Computed values

Calculations on ScAgZn (P63/mmc) with r²SCAN yield a formation enthalpy of -0.29 eV per atom.